Simulation summary

| compound | symmetry | system | method | remark | result |
|---|---|---|---|---|---|
| ScPt2Sn | Cmcm | on the lattice of ScPt2Ge | LDA | - | electronic density of states near the Fermi level (within about 0.2 eV) 0.265 states/eV per atom |
| Sr3BiO6 | R-3 | +1% uniaxial strain along [0001] | r²SCAN | - | average volume per atom 17 Å^3/atom |
| AlSc2CSn | P4/mmm | - | PET-OMAD-S (machine-learned potential) | - | bulk modulus 104 GPa |
| C10H8Cl2F2N2Pt | P-1 | - | LDA | - | average electron effective mass 2.35 m_0 |
| TiAl3-type Pd3In | I4/mmm | -3% uniaxial strain along [100] | LDA | - | electronic density of states near the Fermi level (within about 0.2 eV) 0.505 states/eV per atom; average Fermi velocity 5.389 10⁵ m/s |
| intermetallic LaBi | P4/mmm | P = 4.5 GPa | PBEsol | - | electronic density of states near the Fermi level (within about 0.2 eV) 0.476 states/eV per atom |
| intermetallic Cu6Sn | R-3m | (10-10) plane strained biaxially by +2.25% | AM05 | - | calculated band gap 0.0 eV |
| C10H4Bi2S2 | P21/c | (001) plane strained biaxially by -1% | SG4 | - | calculated band gap 0.0 eV |
| LiNi2Al | P4/mmm | - | TM | doubtful: it includes the strain energy of another functional's geometry | heat of formation -0.3 eV atom⁻¹ |
| intermetallic Hf3Zr3FeBi2 | P-62m | - | r²SCAN | - | average volume per atom 22 Å^3/atom |
| intermetallic Ti5In3 | Cmmm | - | LDA | - | electronic density of states near the Fermi level (within about 0.2 eV) 1.200 states/eV per atom |
| In2PdHg2Cl8 | C2/m | - | HSE06 | doubtful | average electron effective mass 1.71 m_0 |
| B2 RhAl | Pm-3m | +2% biaxial strain in the (110) plane | PBEsol | - | average volume per atom 14 Å^3/atom |
| silver uranium fluoride (Ag2UF6) | P-62m | - | PBEsol | - | average volume per atom 14 Å^3/atom |
| C18H4Cl4As4S4 | P-1 | uniaxial [001] strain of +3%, laterally clamped | r2SCAN+D4 | doubtful | m_h* (harmonic average over directions) 3.064 m_0 |
| intermetallic Co4NiCu3 | R-3m | - | PBEsol+DMFT | - | largest paramagnetic-state d-shell local moment at long times 0.970 Bohr magnetons; largest equal-time local magnetic moment of any d shell 1.646 Bohr magnetons; quasiparticle mass enhancement 2.540 |
| GaAl5As6 | Pmm2 | +1.2% biaxial strain in the (001) plane | PBEsol | - | calculated band gap 1.2 eV |
| Ga4As3P | P-43m | - | GFN1-xTB (tight binding) | - | Vickers hardness predicted by an empirical model 4.370 GPa; polycrystalline P-wave velocity 4.591 km/s; S-wave velocity of the polycrystalline material 2.483 km/s; Debye characteristic temperature from elastic data 287.5 K |
| VB2F8 | C2/m | - | r2SCAN+D3(BJ) | - | largest single-site spin moment (m_max) 2.727 Bohr magnetons |
| intermetallic BaCaPb | Pnma | - | HSE06 | - | calculated band gap 0.6 eV |
| Zr2TiS3Se3 | R3 | - | HSE06+D3 | - | calculated band gap 1.0 eV |
| HfTi4N5 | I4/mmm | - | PET-MAD-S 1.6 (machine-learned potential) | - | minimum optical phonon frequency ω_min at the Γ point (imaginary modes negative) 98.00 cm-1 |
| In7P4As3 | R3m | R3m atomic arrangement with 43% mixed pairs | GW (G₀W₀@r2SCAN) | - | calculated lowest direct bandgap 0.757 eV |
| Mn2B3 | Cmcm | spins ferromagnetic | HSE12s | - | electronic density of states near the Fermi level (within about 0.2 eV) 0.209 states/eV per atom; spin polarization near the Fermi level -9.07 %; largest single-site spin moment (m_max) 3.448 Bohr magnetons |